{"compound": "CdCu2SnTe4", "space_group": "Aem2, orthorhombic", "method": "GGA-PBEsol", "remark": "doubtful: it relaxed to a cell whose proportions differ from the given one's by over 8%", "theoretical band gap [eV]": 0.00}
{"compound": "Co2NiPdRu4", "space_group": "Amm2, orthorhombic", "system": "lattice parameters set to Fe4Co2PdNi values", "method": "HSE", "theoretical band gap [eV]": 0.00}